HSE06 ΔSCF on r2SCAN+rVV10 geometries gives an S atom (in F2S; bonded to 2 F, and to Ge of the surface) of reacted SF4 (split into F2S (on Ge) and 2 × F (on Ge)) on bare Ge(100) slab with p(2×2) dimer buckling (coverage 0.78 per nm²) (remark: its lab check passed, but had no case like this; other products may be lower; less sure, as electrons probably drifted into a level that the hole pulls down) a BE(S 2p3/2) relative to E_vac of the surface prior to adsorption (single-line experimental calibration) of 170.88 eV. HSE06 ΔSCF on r2SCAN+rVV10 geometries predicts that a surface S atom (bonded to 3 O of the adsorbate; 1.1 Å above the adsorbate-free surface's top heavy atom) beside reacted O3 (split into 3 × O (on S and Zn)) on bare zinc-blende ZnS(110) (coverage 0.82 per nm²) (remark: its lab check passed, but had no case like this; other products may be lower) has a BE(S 2p3/2) relative to E_vac of the surface prior to adsorption (single-line experimental calibration) of 172.29 eV and a XPS chemical shift of S 2p3/2 from the substrate component of 5.24 eV.